When an O atom (neighbours Zn at 2.09 Å (which has 4 O), In at 2.14 Å (4 O), In at 2.15 Å (6 O), In at 2.33 Å (5 O); 2.88 Å from the defect) at an O vacancy (charge +1; the missing O was bonded to 4 In; nearest metals In at 2.1 Å, In at 2.2 Å, In at 2.5 Å, In at 2.6 Å and In at 3.6 Å) in amorphous In-Ga-Zn oxide (In:Ga:Zn = 3:1:1) is calculated with HSE06 on r2SCAN geometries (remark: not checked against measurements; a learned potential made the glass; the structure isn't a minimum in HSE06; this form is never the stable one in HSE06), the isotropic ¹⁷O hyperfine coupling is -35.7 MHz, the principal ¹⁷O hyperfine value (smallest in size) is -24.0 MHz, the principal ¹⁷O hyperfine value (middle in size) is -24.3 MHz and the principal ¹⁷O hyperfine value (largest in size) is -58.9 MHz.